r2SCAN meta-GGA gives hafnium lead carbide MAX phase a net magnetic moment of 0.00 μB per atom.
HSE06 hybrid DFT predicts that BaHfP2 (P4/nmm) has a theoretical band gap of 0.00 eV.